Task: estimate the r2SCAN+rVV10 result for the reaction CF3C2H4SH → C3H4F3S* + H* (by C-H scission) on bare Cu(111) (0.88 nm² cell).
Answer: d$_{TS}$(C–H) of the bond cleaved in the reaction 1.69 angstrom and lower bound on the saddle-point imaginary frequency 1035 1/cm

Task: estimate the r2SCAN-D4//PBE0-D3(BJ) result for the gas-phase reaction Al2I6 → 2 AlI3 (remark: not checked against measurements).
Answer: ΔH$_{diss}$ at 298 K 97.4 kJ/mol

Task: estimate the PBEsol ΔSCF on r2SCAN+rVV10 geometries result for a Cl atom (bonded to Si, and to Rh of the surface) of intact adsorbed SiCl2 on pristine Rh(111) (surface concentration Γ = 1.01 nm⁻²) (remark: not checked against measurements; at best metastable, as a reacted form is lower).
Answer: Cl 2p3/2 XPS chemical shift referenced to Cl bonded to Si in the free SiCl$_2$ molecule after addition of the adsorbate-free surface's work function -2.11 eV

Task: estimate the DFT (PBEsol) result for the band of the C-Si stretch of SiH bonded to C and two Cl (mixed with the skeletal bend at C bonded to four Si; one mode per cell) at the reacting site after the step SiH2Cl2(g) → SiHCl2* + H* (at the two atoms of one dimer (bare Si and bare C)) on silicon (001) (clean, 2x1 reconstruction) (supercell cross-section 2.4 nm²) (remark: not checked against measurements; the product may have lower forms; rough, from few k-points).
Answer: in-plane IR intensity per cell (x + y) 290 km/mol

Task: estimate the HSE06 on r2SCAN geometries result for an O atom (bonded to 1 In, 1 Ga and 1 Zn; 1.62 Å from the defect) at interstitial H (charge +1; as a hydroxyl; nearest metals Zn at 2.5 Å, In at 2.6 Å, In at 2.6 Å, In at 2.7 Å and Ga at 2.9 Å) in amorphous InGaZnO4 of low density (5.53 g/cm³) (remark: such values missed their lab check; a learned potential made the glass).
Answer: ¹⁷O quadrupole coupling constant (C_Q) 4.97 MHz

Task: estimate the r2SCAN-D4/SMD//B3LYP-D4 result for the aqueous reaction Si(CH3)3(NHSi(NH2)3) + H2O → Si(CH3)3(NH2) + Si(OH)(NH2)3 (undissociated molecules at 1 mol/L in pure water, no explicit solvent) (remark: checked against only a few measurements).
Answer: ΔG at 25 °C -45.1 kJ/mol

Task: estimate the r2SCAN-D4//ωB97X-D3(BJ) result for the electron-induced dipolar dissociation of gaseous CoH(CO)$_4$ into H⁻ and Co(CO)$_4$⁺ (remark: not checked against measurements; the double hybrid and the other functionals disagree; a ground state's spin is unsure).
Answer: minimum energy thermochemically required for the reaction at 0 K 10.11 eV

Task: estimate the HSE06 on r2SCAN geometries result for an In atom (neighbours O at 2.12, 2.18, 2.23, 2.24 and 2.32 Å; nearest metal Ga at 3.39 Å; 2.28 Å from the defect) at an O vacancy (charge +1; the missing O was bonded to 1 In and 2 Ga; nearest metals Ga at 1.8 Å, Ga at 2.1 Å, In at 2.3 Å, In at 3.1 Å and In at 3.5 Å) in amorphous In-Ga-O with In:Ga = 2:1 (remark: not checked against measurements; a learned potential made the glass; it may ionize in a larger cell; this method's Ga and In couplings were 30 to 70% too small in two measured radicals; the isotropic part lacks core polarization; this form is never the stable one in HSE06).
Answer: ¹¹⁵In isotropic hyperfine coupling constant 916 MHz, A$_{min}$(¹¹⁵In) (hyperfine principal value of smallest magnitude) 893 MHz, ¹¹⁵In hyperfine interaction along the principal axis of second-strongest coupling 896 MHz and largest-magnitude principal value of the ¹¹⁵In hyperfine tensor 957 MHz

Q: What does PBE0-D3(BJ)//ωB97X-D3(BJ) give for the complex of Sn(CH$_3$)Cl$_3$ with Al(CH$_3$)$_2$Cl formed when SnCl$_4$ and Al(CH$_3$)$_3$ exchange ligands in the gas phase (spin-zero state) (remark: not checked against measurements)?
A: The 298 K enthalpy referenced to the isolated reactants is -158.6 kJ/mol.

Task: estimate the LAK result for Y3Cu4Si4 [Immm] (r2SCAN structure, axes a < b < c).
Answer: Sharvin conductance per unit area through the (111) plane 0.291 ×10¹⁵ S/m²

Task: estimate the HSE06 on r2SCAN geometries result for an O atom (bonded to 2 In and 2 Zn; 2.59 Å from the defect) at interstitial H (charge -1; as H on metal; nearest metals In at 1.8 Å, In at 2.1 Å, Zn at 2.3 Å, In at 3.2 Å and In at 3.3 Å) in amorphous In-Ga-Zn oxide (In:Ga:Zn = 5:1:3) (remark: such values missed their lab check; a learned potential made the glass; usually not the lowest form at this charge; includes a lasting rearrangement of the glass; the sign means little, as η is near 1).
Answer: ¹⁷O quadrupole coupling constant (C_Q) -1.43 MHz

Q: What does HSE06 hybrid DFT give for Ga incorporated on the Si sublattice in β-Si$_3$N$_4$ [No. 176] (charge 0, spin 1/2, about Cs symmetry, nucleus: Si with 4 N at 1.68 to 1.76 Å, 3.48 Å from the atom with the most spin, mean of 2 alike)?
A: The atomic spin population (Voronoi partitioning) is 0.000 electrons, the site-projected net spin of s character (PAW sphere) is -0.001 electrons, the local p-channel spin population (PAW-sphere projection) is -0.001 electrons and the d-orbital spin population in the atom's PAW sphere is 0.001 electrons.

Q: What does ωB97M-V/SMD//B3LYP-D4 give for the aqueous cleavage of the Si-F bond of Si(OSiH3)3-F (a cluster model of fluorinated SiO2) by water (helped by F⁻) (associative pathway, 3 additional explicit waters, etchant concentration 1 mol/L) (remark: this method missed its lab check)?
A: The Gibbs free energy barrier at 25 °C (largest rise from the reactants or any preceding minimum, including off-path minima) is 54.6 kJ/mol, the decadic logarithm of the Eyring–Polanyi rate per bond in s⁻¹ at 25 °C with etchant at 1 mol dm⁻³ is 3.2 and the log10 k$_{Eyring}$ (second order, per bond, k in L mol⁻¹ s⁻¹, dilute limit, 25 °C) is 3.7.

Task: estimate the PBE0-D3(BJ)//ωB97X-D3(BJ) result for gaseous ZnMe(NMe2) (name: (dimethylamido)(methyl)zinc) (remark: not checked against measurements; a structure keeps a stray imaginary mode).
Answer: adiabatic ionization energy (AIE) 7.20 eV

Q: What does DD-r2SCAN give for an O–Si defect pair (O$_{i}$–Si$_{Zr}$) in monoclinic ZrO$_2$ (lowest-energy structure taken separately for each charge) (remark: the supercell may bias an open shell's anisotropy; not checked against measurements)?
A: The dE_f/dε_∥ ((001) biaxial strain, tension positive, charge state +1, E$_F$ = E$_{VBM}$) is 158 meV/% and the formation energy strain slope, uniaxial tension ∥ [100], q = +1, E$_F$ − E$_{VBM}$ = 0 is 68 meV/%.

Q: What does DD-PBE0 + transition-state theory with r2SCAN prefactors give for H interstitial in amorphous In-Ga-Zn-O (In:Ga:Zn = 1:2:1) (mean over samples) (remark: a learned potential made the glass; the activation energy is too high, to judge by measurements)?
A: The log₁₀ D$_{eff}$ (cm² s⁻¹) at 100 °C, accounting for trapping in charge state -1, with the Fermi level at the conduction-band minimum is -21.3, the log₁₀ D$_{eff}$ (cm² s⁻¹) at 200 °C, accounting for trapping in charge state -1, with the Fermi level at the conduction-band minimum is -17.1, the log₁₀ D$_{eff}$ (cm² s⁻¹) at 300 °C, accounting for trapping in charge state -1, with the Fermi level at the conduction-band minimum is -14.3 and the log₁₀ D$_{eff}$ (cm² s⁻¹) at 400 °C, accounting for trapping in charge state -1, with the Fermi level at the conduction-band minimum is -12.4.

Q: What does r2SCAN with HSE06 band edges give for Al incorporated on the Zn sublattice in ordered inverse spinel Zn$_2$SnO$_4$ [No. 91] (site 4a, first shell 6 × O at 2.13 Å on average, μ$_i$ = μ$_i$(elemental)) (remark: not checked against measurements)?
A: The formation energy ΔE$_f$ with the Fermi level at the center of the bandgap is -4.81 eV and the lowest-formation-energy charge state at midgap is 1 e.

Q: What does ωB97M-V/SMD//B3LYP-D4 give for the first transition state in the aqueous cleavage of the Si-Si bond of SiH2(OH)-SiH(SiH3)2 (a cluster model of silicon) by F⁻ (3 further explicit waters, etchant at 1 mol/L, associative path; at this point: Si-F forms)?
A: The WBI of the Si–Si bond to the leaving group is 0.92, the intrinsic atomic orbital (IAO) charge on the Si center is 0.93 e, the IAO atomic charge on the departing Si atom is -0.04 e and the Wiberg bond order of the Si–F bond being formed is 0.19.

Task: estimate the r2SCAN meta-GGA result for a H–F defect pair (H$_{i}$–F$_{i}$) in alpha-Ge (at the measured lattice, charge 0, atom: F with 1 Ge at 1.90 Å, part of the defect).
Answer: F Bader charge q (ground state) -0.82 e

Task: estimate the DLPNO-CCSD(T)/CBS//B3LYP-D4 plus ωB97M-V/SMD solvation result for the conversion of HF and B(OH)$_2$(NHSiH$_3$) to SiH$_3$(NH$_2$) and BF(OH)$_2$ in an aqueous medium (undissociated solutes at 1 mol L⁻¹ in pure water, no explicit solvent molecules) (remark: ωB97M-V favors borates' fluorination far too much, to judge by measurements; the continuum hydrates HF too weakly).
Answer: ΔG at 25 °C -38.1 kJ/mol

Task: estimate the r2SCAN meta-GGA result for a Ga atom (bonded to 4 O; 3.87 Å from the defect) at interstitial H (charge -1; as H on metal; nearest metals Ga at 1.6 Å, Ga at 2.4 Å, Zn at 2.4 Å, Ga at 2.8 Å and Zn at 2.9 Å) in non-crystalline In–Ga–Zn oxide with [In]:[Ga]:[Zn] = 1:3:2 (remark: not checked against measurements; a learned potential made the glass; usually not the lowest form at this charge; includes a lasting rearrangement of the glass; without the cell's charged background, about 0.2 eV higher per unit of positive charge; with the core hole its sign may differ).
Answer: initial-state chemical shift of the Ga 1s binding energy from its mean in the defect-free film -0.11 eV and initial-state Ga 1s core-level binding energy shift relative to the same atom in the defect-free structure -0.51 eV

Q: What does HSE06 hybrid DFT give for N_O in a-In$_2$O$_3$ (O site with O–In bonds of 2.09, 2.10 and 2.17 Å before defect formation, ε$_F$ at the CBM, μ = ½E(N$_2$) and ½E(O$_2$)) (remark: a learned potential made the glass; not checked against measurements, and a related check on crystals missed; one site in one model)?
A: The charged-state formation energy (q = +1) is 5.46 eV and the charged-state formation energy (q = -1) is 4.76 eV.

Q: What does r2SCAN meta-GGA give for an H atom (of a hydroxyl; nearest O at 0.991 and 1.77 Å; its O has Zn at 1.92 Å (which has 4 O), In at 2.28 Å (6 O), In at 2.33 Å (5 O)) at interstitial H (charge -1; as a hydroxyl; nearest metals Zn at 2.4 Å, Zn at 2.5 Å, In at 2.6 Å, In at 2.8 Å and In at 3.0 Å) in non-crystalline In–Ga–Zn oxide with [In]:[Ga]:[Zn] = 2:1:1 (remark: such values missed their lab check, which had only other elements; a learned potential made the glass; metals trap two of the electrons, and in HSE06 such forms are almost never as stable as charge +1)?
A: The C_Q(²H) is 0.215 MHz and the η$_Q$ is 0.04.

Q: What does ωB97X-D3(BJ) give for gaseous MoOCl2⁻ (doublet, anion of: dichlorooxomolybdenum)?
A: The mode 1 harmonic frequency (6 modes sorted low to high) is 93 1/cm, the mode 2 harmonic frequency (6 modes sorted low to high) is 140 1/cm, the mode 3 harmonic frequency (6 modes sorted low to high) is 189 1/cm, the mode 4 harmonic frequency (6 modes sorted low to high) is 324 1/cm, the mode 5 harmonic frequency (6 modes sorted low to high) is 376 1/cm and the mode 6 harmonic frequency (6 modes sorted low to high) is 1060 1/cm.

Q: What does B3LYP-D4/C-PCM give for the first transition state in the aqueous cleavage of the Si-C bond of Si(OSiH3)3-CH3 (a cluster model of a low-k organosilicate) by F⁻ (3 further explicit waters, etchant at 1 mol/L, associative path; at this point: Si-F forms)?
A: The d(Si–C) for the bond to the leaving group is 1.853 angstrom, the imaginary frequency magnitude is 112 1/cm, the internuclear distance of the nascent Si–F bond is 2.223 angstrom and the entering group–reaction centre–leaving group angle is 82 °.

Q: What does rev-vdW-DF2//r2SCAN+rVV10 give for MoO2Cl2 adsorbed on a full inhibitor layer of butylphosphonic acid (bound by BuPO3H2 → PC4H10O3* + ½ H2; 5.4 per nm²) on bare W(110) surface (simulation cell cross-section 1.48 nm²) (remark: not checked against measurements; the adsorbed precursor is ionized, so this holds only at about one per cell)?
A: The E$_{ads}$ of the molecule (negative = bound) is -0.91 eV.

Task: estimate the ωB97M-V//ωB97X-D3(BJ) result for gaseous VBr (name: vanadium monobromide) (remark: not checked against measurements; not a one-electron transition, so may not be a spectrum's first strong band).
Answer: vertical ionization energy 7.45 eV

Q: What does r2SCAN meta-GGA give for the non-symmetric 80° grain boundary on (5 1 2)_1/(1 $\bar{1}$ $\bar{1}$0)_2 in Ru$_2$Al$_3$ of the Os$_2$Al$_3$ type (remark: not checked against measurements)?
A: The grain boundary energy is 1.77 J/m².

Task: estimate the r2SCAN meta-GGA result for an O atom (bonded to 1 In and 2 Ga; 2.87 Å from the defect) at interstitial H (charge -1; as H on metal; nearest metals Ga at 1.8 Å, In at 2.0 Å, In at 2.7 Å, In at 3.1 Å and In at 3.4 Å) in amorphous In-Ga-O with In:Ga = 1:1 (remark: not checked against measurements; a learned potential made the glass; usually not the lowest form at this charge; includes a lasting rearrangement of the glass; without the cell's charged background, about 0.2 eV higher per unit of positive charge; with the core hole its sign may differ).
Answer: initial-state chemical shift of the O 1s binding energy from its mean in the defect-free film -0.26 eV and initial-state O 1s core-level binding energy shift relative to the same atom in the defect-free structure -0.29 eV

Task: estimate the HSE06-D3(BJ)//r2SCAN+rVV10 result for the etch step *HfF5 + HCl(g) → *HfF5-Cl + H (on 1 F) (HCl splitting its H-Cl bond) on HfO$_2$($\bar{1}$11) (monoclinic, fluorinated surface, 18.3 F/nm²) (1.31 nm^2 surface supercell) (remark: not checked against measurements; other bonds change too; the product isn't quite the equation's; the surface is metastable, as it has a lower form).
Answer: reverse activation barrier, E$_a$,rev 0.65 eV

Q: What does r2SCAN + T-matrix and Boltzmann transport give for the P interstitial in BN [No. 216] (net charge +1 per defect, number density 1 x 10^20/cm^3, scattering by free charge carriers excluded) (remark: this method missed its lab check on dopants that give free carriers; the defect's scattering is probably a little low)?
A: The mean phonon relaxation rate due to defect scattering at 3 THz is 4.8 ns⁻¹, the mean phonon relaxation rate due to defect scattering at 4 THz is 26 ns⁻¹, the mean phonon relaxation rate due to defect scattering at 6 THz is 390 ns⁻¹, the mean phonon relaxation rate due to defect scattering at 8 THz is 160 ns⁻¹, the mean phonon relaxation rate due to defect scattering at 12 THz is 220 ns⁻¹ and the mean phonon relaxation rate due to defect scattering at 16 THz is 210 ns⁻¹.

Q: What does r2SCAN meta-GGA give for an In atom (bonded to 5 O at 2.05 to 2.34 Å) in non-crystalline In–Ga–Zn oxide with [In]:[Ga]:[Zn] = 3:1:2 (quenched structure 5, no defects) (remark: such values missed their lab check, which had only other elements; a learned potential made the glass)?
A: The ¹¹⁵In nuclear quadrupole coupling constant (C_Q) is -139 MHz and the η$_Q$ is 0.77.